hydroxylated monoclinic ZrO2(001), with 7.5 bridging OH per nm², etch step *Zr + *OH + HF(g) + H2O(g) → *Zr-F + H2O(g) + H2O(g) (HF turning OH into H2O, with H2O as the proton's relay), 1.07 nm² cell
functional: HSE06-D3(BJ)//r2SCAN+rVV10
remark: not checked against measurements; a better way to the gas may need less
ΔE_des for removal of both gas-phase products: 1.18 eV